First-principles data

[rev-vdW-DF2] atomic I on the (111) facet of Ir precovered with 1.9 MeCp ligands per square nanometre, surface cell area 1.61 nm²: q_Bader(ads) = -0.05 e, work function change upon adsorption, ΔΦ = -0.15 eV, largest harmonic frequency of the adsorbed species = 112 cm-1
[rev-vdW-DF2] Mo(CH2CHCH2)4 on O/Mo(110) at an O precoverage of 9.1 atoms/nm², surface cell area 1.75 nm²: q_Bader(ads) = -0.45 e, work function change upon adsorption, ΔΦ = -0.90 eV, largest harmonic frequency of the adsorbed species = 3139 cm-1
[rev-vdW-DF2] CH2CHCH2 on the Si-terminated IrSi(011) surface (axes b < a < c) with a precoverage of 5.1 Cl per nm², surface cell area 1.57 nm²: q_Bader(ads) = 0.00 e, work function change upon adsorption, ΔΦ = -0.25 eV, largest harmonic frequency of the adsorbed species = 3130 cm-1
[rev-vdW-DF2] Al(CH3)3 adsorbed on an aluminum-terminated RuAl(100) slab precovered with 14.9 fluorine atoms per nm², surface cell area 1.07 nm² (remark: the surface itself rearranges): q_Bader(ads) = 0.34 e, work function change upon adsorption, ΔΦ = -0.04 eV, largest harmonic frequency of the adsorbed species = 3031 cm-1
[r2SCAN+rVV10] acetic acid adsorbed on bare β-Si3N4(10-10), coverage 0.76 per nm², intact (remark: at best metastable, as a reacted form is lower in r2SCAN+rVV10; a bond of the surface opens): total Bader charge summed over the adsorbate atoms, net of nuclear charge = -1.50 e, vacuum-level change caused by the adsorbate = -0.15 eV
[r2SCAN+rVV10] HfCp(NMe2)3 adsorbed on bare InP(110), adsorbed as the whole molecule, 0.68 per square nanometre: total Bader charge summed over the adsorbate atoms, net of nuclear charge = 0.09 e, vacuum-level change caused by the adsorbate = -1.14 eV
[rev-vdW-DF2] (CH3)3CNH2 on (0001)-oriented ruthenium with a preadsorbed MeCp density of 1.9 × 10¹⁴ cm⁻², surface cell area 1.59 nm²: q_Bader(ads) = 0.07 e, work function change upon adsorption, ΔΦ = -0.43 eV, largest harmonic frequency of the adsorbed species = 3329 cm-1
[r2SCAN+rVV10] SiH3(NMe2) adsorbed on bare InAs(110), coverage 0.64 per nm², intact: total Bader charge summed over the adsorbate atoms, net of nuclear charge = 0.01 e, vacuum-level change caused by the adsorbate = -0.56 eV
[r2SCAN+rVV10] C2H5SH adsorbed on bare Cu(110), adsorbed as the whole molecule, 0.93 per square nanometre: total Bader charge summed over the adsorbate atoms, net of nuclear charge = 0.03 e, adsorption-induced work function change = -1.01 eV
[rev-vdW-DF2] AlCl3 adsorbed on Al-terminated γ-TiAl(110) precovered with 7.3 Br per nm², 1.37 nm² cell (remark: the surface itself rearranges; an adsorbed state may be short-lived; the layer has a lower arrangement that the search missed; may include a further rebuilding of the surface): q_Bader(ads) = -0.07 e, work function change upon adsorption, ΔΦ = 0.23 eV, largest harmonic frequency of the adsorbed species = 580 cm-1
[r2SCAN+rVV10] CF2 adsorbed on the clean Au(111) surface, adsorbed as the whole molecule, 0.86 per square nanometre (remark: the real surface's reconstruction is left out): total Bader charge summed over the adsorbate atoms, net of nuclear charge = -0.16 e, adsorption-induced work function change = 0.03 eV
[rev-vdW-DF2] Ti(N(CH3)2)3Cp adsorbed on Si-terminated C54-TiSi2(111) precovered with 8.8 Cl per nm², surface cell area 1.82 nm² (remark: may include a further rebuilding of the surface): q_Bader(ads) = 0.29 e, work function change upon adsorption, ΔΦ = -0.82 eV, largest harmonic frequency of the adsorbed species = 3154 cm-1
[rev-vdW-DF2] Co(tmeda)Cl2 adsorbed on Co/Si-terminated CoSi(100) precovered with 10.2 H per nm², 1.56 nm² cell, tmeda: tetramethylethylenediamine: q_Bader(ads) = -0.69 e, work function change upon adsorption, ΔΦ = -0.94 eV, largest harmonic frequency of the adsorbed species = 3075 cm-1
[rev-vdW-DF2] Mo(HCl)(NH2)Cl4/β-Mo2N(001) (mixed Mo/N termination) (remark: some starts fell apart, so it may be short-lived): q_Bader(ads) = -1.16 e, adsorption-induced work function change at a coverage of one adsorbate per 1.08 nm² = 0.58 eV
[rev-vdW-DF2] H on tetragonal MoSi2(112), Si-terminated and precovered with 9.7 CO fragments/nm², surface cell area 1.24 nm² (remark: the surface itself rearranges; the layer rearranges into a lower form than its reference; may include a further rebuilding of the surface): q_Bader(ads) = -0.57 e, work function change upon adsorption, ΔΦ = 0.08 eV, largest harmonic frequency of the adsorbed species = 2116 cm-1
[rev-vdW-DF2] Al(CH3)2Cl(ads) on Al3Sc(111) (Al/Sc-terminated, precovered with Cp at 3.0 × 10¹⁴ cm⁻²), surface cell area 2.03 nm² (remark: the surface itself rearranges; may include a further rebuilding of the surface): q_Bader(ads) = -0.45 e, work function change upon adsorption, ΔΦ = 0.23 eV, largest harmonic frequency of the adsorbed species = 3052 cm-1
[rev-vdW-DF2] HCHO adsorbed on Rh(111) precovered with 1.9 (MeCp) per nm², 1.57 nm² cell: q_Bader(ads) = -0.51 e, work function change upon adsorption, ΔΦ = 0.01 eV, largest harmonic frequency of the adsorbed species = 2929 cm-1
[r2SCAN+rVV10] Ru(EtCp)2 adsorbed on hydroxylated monoclinic HfO2(-111), with 2.3 terminal OH, 2.3 bridging OH and 2.3 H2O per nm², adsorbed as the whole molecule, 0.76 per square nanometre: total Bader charge summed over the adsorbate atoms, net of nuclear charge = 0.02 e, vacuum-level change caused by the adsorbate = -0.26 eV
[r2SCAN+rVV10] pyridine adsorbed on hydroxylated monoclinic ZrO2(-111), with 2.3 terminal OH, 2.3 bridging OH and 2.3 H2O per nm², adsorbed as the whole molecule, 0.75 per square nanometre: total Bader charge summed over the adsorbate atoms, net of nuclear charge = 0.07 e, vacuum-level change caused by the adsorbate = -0.84 eV
[rev-vdW-DF2] Ni(iPr-amd) adsorbed on Al-terminated NiAl(100), iPr-amd: N,N'-diisopropylacetamidinate: q_Bader(ads) = -3.45 e, adsorption-induced work function change at a coverage of one adsorbate per 1.49 nm² = -0.63 eV, largest harmonic frequency of the adsorbed species = 3030 cm-1
[r2SCAN+rVV10] Mo(CO)6 on an isolated monolayer of WS2, adsorbed as the whole molecule, 0.72 per square nanometre: total Bader charge summed over the adsorbate atoms, net of nuclear charge = -0.02 e, vacuum-level change caused by the adsorbate = -0.03 eV
[r2SCAN+rVV10] aniline adsorbed on AlN(0001), with OH on three in four of the top Al atoms and H2O on the rest, adsorbed as the whole molecule, 1.00 per square nanometre (remark: the slab has an unscreened polarization field; the surface is metastable, as it has a lower form): total Bader charge summed over the adsorbate atoms, net of nuclear charge = 0.09 e, vacuum-level change caused by the adsorbate = -0.50 eV
[r2SCAN+rVV10] Hf(NMe2)4 adsorbed on fluorinated anatase TiO2(001), with 4.7 terminal F per nm², adsorbed as the whole molecule, 0.78 per square nanometre (remark: the real surface's reconstruction is left out; at best metastable, as a reacted form is lower in r2SCAN+rVV10): total Bader charge summed over the adsorbate atoms, net of nuclear charge = 0.45 e, vacuum-level change caused by the adsorbate = -1.81 eV
[rev-vdW-DF2] I adatom on Nb-precovered, Si-terminated NbSi2(10-12) (16.9 Nb/nm²), surface cell area 1.53 nm² (remark: the surface itself rearranges; the layer rearranges into a lower form than its reference; the layer is metastable): q_Bader(ads) = -0.57 e, work function change upon adsorption, ΔΦ = 0.09 eV, largest harmonic frequency of the adsorbed species = 107 cm-1
[r2SCAN+rVV10] CF2 on Si(100)-(2×1) with each dimer atom capped by a single Br, adsorbed as the whole molecule, 0.85 per square nanometre (remark: at best metastable, as a reacted form is lower in r2SCAN+rVV10): total Bader charge summed over the adsorbate atoms, net of nuclear charge = -0.01 e, vacuum-level change caused by the adsorbate = -0.02 eV
[rev-vdW-DF2] SiH2Cl* on Si-terminated tetragonal WSi2(112) with F* preadsorbed at 12.1 nm⁻², surface cell area 1.24 nm² (remark: the surface itself rearranges; the layer rearranges into a higher form than its reference, and a lower one may exist; the layer has a lower arrangement that the search missed; the search may have missed a lower arrangement of the layer; may include a further rebuilding of the surface): q_Bader(ads) = 0.19 e, work function change upon adsorption, ΔΦ = -0.39 eV, largest harmonic frequency of the adsorbed species = 2205 cm-1
[rev-vdW-DF2] adsorbed CoCl2 on CoAl(110) (mixed Al/Co termination, H precoverage 6.6 nm⁻²), surface cell area 0.91 nm²: q_Bader(ads) = -0.95 e, work function change upon adsorption, ΔΦ = 0.25 eV, largest harmonic frequency of the adsorbed species = 337 cm-1
[rev-vdW-DF2] atomic Si adsorbed on Si-terminated Mo3Si(110) precovered with 5.9 O per nm², surface cell area 1.35 nm²: q_Bader(ads) = -0.08 e, work function change upon adsorption, ΔΦ = 0.02 eV, largest harmonic frequency of the adsorbed species = 318 cm-1
[rev-vdW-DF2] CH3NC(CH)N adsorbed on Al/Cu-terminated θ-CuAl2(101): q_Bader(ads) = -2.95 e, adsorption-induced work function change at a coverage of one adsorbate per 1.41 nm² = -0.34 eV, largest harmonic frequency of the adsorbed species = 3047 cm-1
[rev-vdW-DF2] H adatom on I-precovered, Si-terminated NiSi2(111) (6.9 I/nm²), surface cell area 1.15 nm²: q_Bader(ads) = -0.58 e, work function change upon adsorption, ΔΦ = -0.01 eV, largest harmonic frequency of the adsorbed species = 2048 cm-1
[r2SCAN+rVV10] TaCl5 on a fluorinated bixbyite Y2O3(111) slab with 3.1 F in bridging sites per nm², adsorbed as the whole molecule, 0.52 per square nanometre: total Bader charge summed over the adsorbate atoms, net of nuclear charge = -0.36 e, vacuum-level change caused by the adsorbate = 0.91 eV
[r2SCAN+rVV10] MeOH adsorbed on bare α-Al2O3(1-102), coverage 0.82 per nm², intact: total Bader charge summed over the adsorbate atoms, net of nuclear charge = -0.06 e, vacuum-level change caused by the adsorbate = -0.38 eV